DFT results

A Zn atom (bonded to 4 O; 3.76 Å from the defect) at an O vacancy (charge 0; the missing O was bonded to 2 In and 1 Ga; nearest metals Ga at 1.4 Å, In at 1.7 Å, In at 2.3 Å, Ga at 3.3 Å and Zn at 3.8 Å) in amorphous InGaZnO4 of low density (4.75 g/cm³) was studied in r²SCAN (remark: not checked against measurements; a learned potential made the glass; with the core hole its sign may differ), where its initial-state Zn 1s binding-energy shift (relative to its element's mean in the defect-free film) equals 0.56 eV and its initial-state Zn 1s binding-energy shift (relative to the same atom without the defect) equals 0.15 eV.

A Zn atom (bonded to 4 O; 3.86 Å from the defect) at an O vacancy holding two H (charge 0; as two H on metals; the missing O was bonded to 1 In, 1 Ga and 2 Zn; nearest metals Ga at 1.9 Å, Zn at 2.1 Å, Zn at 2.1 Å, In at 2.4 Å and Zn at 3.3 Å) in a-InGaZnO (In:Ga:Zn = 2:1:3) was studied in r²SCAN (remark: not checked against measurements; a learned potential made the glass; with the core hole its sign may differ), where its initial-state Zn 1s binding-energy shift (relative to its element's mean in the defect-free film) equals 0.18 eV and its initial-state Zn 1s binding-energy shift (relative to the same atom without the defect) equals 0.15 eV.

Within r²SCAN, a Zn atom (neighbours O at 1.90, 1.91, 1.91 and 2.35 Å; nearest metal Ga at 2.87 Å; 2.34 Å from the defect) at interstitial H (charge +1; as a hydroxyl; nearest metals Zn at 2.3 Å, Zn at 2.4 Å, Zn at 2.5 Å, Zn at 2.8 Å and Zn at 3.2 Å) in a-GaZnO (Ga:Zn = 1:1) (remark: not checked against measurements; a learned potential made the glass; without the cell's charged background, about 0.2 eV higher per unit of positive charge; with the core hole its sign may differ) is found to have an initial-state Zn 1s binding-energy shift (relative to its element's mean in the defect-free film) of -0.20 eV and an initial-state Zn 1s binding-energy shift (relative to the same atom without the defect) of 0.94 eV.

Within r²SCAN, a Zn atom (bonded to 4 O; 2.40 Å from the defect) at interstitial H (charge +1; as a hydroxyl; nearest metals Zn at 2.4 Å, Zn at 2.6 Å, Zn at 2.9 Å, In at 2.9 Å and In at 3.4 Å) in amorphous In-Ga-Zn oxide (In:Ga:Zn = 1:1:2) (remark: not checked against measurements; a learned potential made the glass; without the cell's charged background, about 0.2 eV higher per unit of positive charge; with the core hole its sign may differ) is found to have an initial-state Zn 1s binding-energy shift (relative to its element's mean in the defect-free film) of 0.22 eV and an initial-state Zn 1s binding-energy shift (relative to the same atom without the defect) of 0.32 eV.

A Zn atom (neighbours O at 1.90, 1.95, 1.97 and 2.10 Å; nearest metal Zn at 2.75 Å) in a-InGaZnO (In:Ga:Zn = 1:3:6) (defect-free, quenched sample 2) was studied in r²SCAN (remark: not checked against measurements; a learned potential made the glass), where its initial-state Zn 1s binding-energy shift (relative to its element's mean in the defect-free film) equals 0.09 eV.

A Zn atom (neighbours O at 1.95, 1.95, 1.98 and 2.10 Å; nearest metal Ga at 2.98 Å) in a-InGaZnO (In:Ga:Zn = 3:1:2) (defect-free, quenched sample 3) was studied in r²SCAN (remark: not checked against measurements; a learned potential made the glass), where its initial-state Zn 1s binding-energy shift (relative to its element's mean in the defect-free film) equals -0.03 eV.

A Zn atom (bonded to 4 O; 3.85 Å from the defect) at interstitial H (charge -1; as H on metal; nearest metals In at 1.8 Å, Ga at 2.4 Å, Zn at 2.6 Å, Zn at 2.7 Å and Ga at 3.3 Å) in a-InGaZnO (In:Ga:Zn = 1:1:4) was studied in r²SCAN (remark: not checked against measurements; a learned potential made the glass; usually not the lowest form at this charge; without the cell's charged background, about 0.2 eV higher per unit of positive charge; with the core hole its sign may differ), where its initial-state Zn 1s binding-energy shift (relative to its element's mean in the defect-free film) equals -0.28 eV and its initial-state Zn 1s binding-energy shift (relative to the same atom without the defect) equals 0.03 eV.

A Zn atom (bonded to 4 O; 3.28 Å from the defect) at an O vacancy holding two H (charge 0; as two H on metals; the missing O was bonded to 1 In, 1 Ga and 1 Zn; nearest metals Zn at 1.9 Å, Ga at 1.9 Å, In at 2.3 Å, Zn at 3.4 Å and Zn at 3.5 Å) in a-InGaZnO (In:Ga:Zn = 5:1:6) was studied in r²SCAN (remark: not checked against measurements; a learned potential made the glass; with the core hole its sign may differ), where its initial-state Zn 1s binding-energy shift (relative to its element's mean in the defect-free film) equals 0.43 eV and its initial-state Zn 1s binding-energy shift (relative to the same atom without the defect) equals 0.00 eV.

A Zn atom (bonded to 4 O; 2.44 Å from the defect) at interstitial H (charge -1; as a hydroxyl; nearest metals Zn at 2.2 Å, Zn at 2.4 Å, Zn at 2.4 Å, Zn at 2.4 Å and Zn at 2.4 Å) in a-InZnO (In:Zn = 1:3) was studied in r²SCAN (remark: not checked against measurements; a learned potential made the glass; it may ionize in a larger cell; metals trap two of the electrons, and in HSE06 such forms are almost never as stable as charge +1; without the cell's charged background, about 0.2 eV higher per unit of positive charge; with the core hole its sign may differ), where its initial-state Zn 1s binding-energy shift (relative to its element's mean in the defect-free film) equals 0.58 eV and its initial-state Zn 1s binding-energy shift (relative to the same atom without the defect) equals 0.22 eV.

A Zn atom (bonded to 4 O; 3.88 Å from the defect) at an O vacancy (charge 0; the missing O was bonded to 4 In; nearest metals In at 1.7 Å, In at 1.9 Å, In at 2.4 Å, In at 2.7 Å and In at 3.6 Å) in amorphous In-Ga-Zn oxide (In:Ga:Zn = 2:1:1) was studied in r²SCAN (remark: not checked against measurements; a learned potential made the glass; with the core hole its sign may differ), where its initial-state Zn 1s binding-energy shift (relative to its element's mean in the defect-free film) equals 0.24 eV and its initial-state Zn 1s binding-energy shift (relative to the same atom without the defect) equals 0.16 eV.

Within r²SCAN, a Zn atom (bonded to 4 O; 2.59 Å from the defect) (the lower in shift of 2 such) at interstitial H (charge -1; as a hydroxyl; nearest metals Zn at 2.3 Å, Zn at 2.3 Å, In at 2.5 Å, Zn at 2.6 Å and Zn at 2.6 Å) in a-InZnO (In:Zn = 1:5) (remark: not checked against measurements; a learned potential made the glass; it may ionize in a larger cell; metals trap two of the electrons, and in HSE06 such forms are almost never as stable as charge +1; includes a lasting rearrangement of the glass; without the cell's charged background, about 0.2 eV higher per unit of positive charge; with the core hole its sign may differ) is found to have an initial-state Zn 1s binding-energy shift (relative to its element's mean in the defect-free film) of -0.12 eV and an initial-state Zn 1s binding-energy shift (relative to the same atom without the defect) of -0.33 eV.